compound; space group; case; method; remark; result
amorphous Ga2O3; -; "Ga atom (bonded to 5 O; 3.42 Å from the defect) at interstitial H (charge -1; as a hydroxyl; nearest metals Ga at 2.4 Å, Ga at 2.4 Å, Ga at 2.9 Å, Ga at 3.3 Å and Ga at 3.4 Å)"; DFT (r2SCAN); "such values missed their lab check; a learned potential made the glass; metals trap two of the electrons; includes a lasting rearrangement of the glass; the sign means little, as η is near 1"; "quadrupole coupling C_Q of ⁷¹Ga 17.5 MHz; field-gradient asymmetry η 0.92"
a-In–Ga–Zn–O with cation ratio In:Ga:Zn = 1:3:6; -; "O atom (bonded to 2 Ga and 1 Zn; to 2 Ga and 2 Zn without the defect; 3.09 Å from the defect) at interstitial H (charge -1; as H on metal; nearest metals Zn at 1.6 Å, Zn at 1.8 Å, Ga at 2.5 Å, Zn at 3.1 Å and Zn at 3.3 Å)"; LAK on r2SCAN geometries; "such values missed their lab check; a learned potential made the glass; usually not the lowest form at this charge"; quadrupole coupling C_Q of ¹⁷O -2.85 MHz
encounter complex of Mo(CH2CHCHCH2)2 and H2O en route to the oxidative-addition product MoH(CH2CHCHCH2)2(OH) in the gas phase; -; triplet; ωB97X-D3(BJ); -; "O-H distance (bond that the reaction breaks) 0.97 Å; O-H Mayer bond order (bond that the reaction breaks) 0.95; Mo-O distance (bond that the reaction forms) 2.32 Å; Mo-O Mayer bond order (bond that the reaction forms) 0.28; Mo-H distance (bond that the reaction forms) 2.71 Å; Mo-H Mayer bond order (bond that the reaction forms) 0.00"
rhombohedral dibismuth triselenide; -; germanium-for-selenium substitution, on the 6c site with 3 Bi neighbours at a mean 2.85 Å; DD-RSH-CAM; "spin-orbit coupling matters here, and is left out; a less sure level; a charge may not be stable; this method missed its lab check"; "transition level above valence band (0/-2) 0.63 eV; transition level below conduction band (0/-2) 0.11 eV"
C; Fd-3m; S on C's site, net spin 1 μB at charge +1 and 0 μB at charge 0; DFT (r2SCAN); such values missed their lab check; emission width at 0 K (hole capture at charge 0) 0.35 eV
amorphous TeO2; -; reaction Te-O + NH3 → Te-NH2 + H-O of one molecule with one Te-O bond, at one 2.12 Å bond picked for a low product, with the attacked Te bonded to 4 O, and the leaving O to 2 Te at an angle of 141° to the bond; r2SCAN on r2SCAN+rVV10 geometries; "the same calculation in r2SCAN+rVV10 missed its lab check on reaction energies; a learned potential made the glass; other bonds change too"; reaction energy (from the free gas and the empty glass, negative if favourable) 0.23 eV
β-ZrF4(100) surface; -; ligand transfer F* + Al(C2H5)3 → C2H5* + AlF(C2H5)2, which hands C2H5 to a top Zr atom (originally bonded to 6 F), 1.54 nm² cell; r2SCAN+rVV10; -; "C-Zr distance at the transition state (a bond that the reaction forms) 2.31 Å; Al-F distance at the transition state (a bond that the reaction forms) 1.96 Å; Al-C distance at the transition state (a bond that the reaction breaks) 2.22 Å; lower bound on the transition state's imaginary frequency 61 cm-1"
hydroxylated monoclinic HfO2(001), with 7.6 bridging OH per nm², after adding 7.6 HF per nm²; -; one impact of a neutral 25 eV Ar atom, incident along the normal, on a line that passes 1.80 Å from H 0.1 Å above the top and 0.96 Å from F 0.9 Å below the top, slab at 0 K, at the moment of the greatest force on the projectile; DFT (r2SCAN); "not checked against measurements; one trajectory, not a mean"; potential energy (relative to the slab at rest and the projectile far away) 9.12 eV
C vacancy with added H near the interface of nitrided SiO2 on the polar faces of 4H-SiC; -; 3.8 Å into the 4H-SiC from interface 1, the Si face, (0001), of 4H-SiC against nitrided SiO2; hybrid DFT (HSE06); "one site in one model; not checked against measurements"; "binding energy (positive if bound) relative to interstitial H 4.9 Å into the 4H-SiC (Fermi level at the VBM of 4H-SiC) 0.85 eV; binding energy (positive if bound) relative to interstitial H 4.9 Å into the 4H-SiC (Fermi level at mid-gap of 4H-SiC) 2.47 eV"
oxidative addition Ru(CH2CHCHCH2)(CO)2(g) + CH3CH2I(g) → Ru(CH2CHCHCH2)(C2H5)I(CO)2(g); -; -; transition-state theory with Eckart tunneling on PW6B95-D3(BJ)//ωB97X-D3(BJ); "the same calculation in ωB97M-V missed its lab check on rates; may be far slower at low pressure; backside and radical paths weren't searched"; "log10 of the rate constant in cm³ molecule⁻¹ s⁻¹ (100 °C, high-pressure limit) -23.5; log10 of the rate constant in cm³ molecule⁻¹ s⁻¹ (200 °C, high-pressure limit) -21.9; log10 of the rate constant in cm³ molecule⁻¹ s⁻¹ (300 °C, high-pressure limit) -20.8; log10 of the rate constant in cm³ molecule⁻¹ s⁻¹ (400 °C, high-pressure limit) -20.0"
(01-12) InF3; -; reaction In(SCH3)* + 2 F* → In vacancy + InF2(SCH3)(g) at a top In atom (originally bonded to 6 F), 1.17 nm² cell; HSE06-D3(BJ)//r2SCAN+rVV10; not checked against measurements; desorption energy of the etch product 4.75 eV
a shorted capacitor of polar (Pca21) ZrO2 (111) between Ru(0001) electrodes; -; 6 cation planes thick, hcp Ru strained to fit the film, abrupt single-domain model, polarization counted from cubic fluorite, with 1 O removed for each outermost cation at its top interface, polarized toward the top interface; TASK on r2SCAN+rVV10 geometries; not checked against measurements; out-of-plane electric field in the film (negative if it opposes the polarization) -3.0 MV/cm
4H-SiC; P63mc; C on Si's site next to interstitial F, on the hexagonal site of Si, net spin 1 μB at charge 0 and 0 μB at charge -1, in a metastable form at charge -1; DD-r2SCAN + one-dimensional multiphonon theory with HSE06 coupling; "one charge is never the lowest (negative U); the pair isn't bound at some charges; such values missed their lab check badly, and real capture can be far faster"; direct multiphonon capture cross-section at 300 K (electron capture at charge 0) 4.8e-15 cm²
dissociation of adsorbed SiHCl3 into adsorbed SiCl3 and H on the N-covered, Si-terminated Mo3Si(110) surface (11.8 N nm⁻²); -; 1.35 nm² cell; harmonic transition-state theory on rev-vdW-DF2; "this method missed its lab check on clean surfaces' barriers; the surface itself rearranges; the layer rearranges into a lower form than its reference; the layer has a lower arrangement that the search missed; counts from the reactant's rearranged layer; may include a further rebuilding of the surface"; "log10 of the forward rate constant in s⁻¹ (200 °C) 7.1; log10 of the forward rate constant in s⁻¹ (300 °C) 8.0; log10 of the forward rate constant in s⁻¹ (400 °C) 8.6"
surface reaction NiCl2(ads) → NiCl(ads) + Cl(ads) on Al/Ni-terminated NiAl(110) initially covered with C2H5 at 5.3 per nm²; -; 0.94 nm² cell; harmonic transition-state theory on RPBE//rev-vdW-DF2; "the layer rearranges into a lower form than its reference; the layer has a lower arrangement that the search missed; the saddle has no imaginary mode on a rigid slab; counts from the reactant's rearranged layer; the top may be too high, as its layer is in a higher form than the reactant's"; "log10 of the forward rate constant in s⁻¹ (200 °C) 9.5; log10 of the forward rate constant in s⁻¹ (300 °C) 10.1; log10 of the forward rate constant in s⁻¹ (400 °C) 10.5"
aqueous-phase dissociation according to [Ce(H2PO4)2(H2O)6]⁺ ⇄ H⁺ + [Ce(HPO4)(H2PO4)(H2O)4] + 2 H2O; -; ligand, in any protonation state: phosphate; ωB97M-V/SMD//B3LYP-D4 with 12 explicit outer waters; "this method missed its lab check; the method's mean absolute error on like measurements is 1.6 log units"; "pKa at 25 °C 10.5; standard Gibbs energy of reaction at 25 °C 59.7 kJ/mol"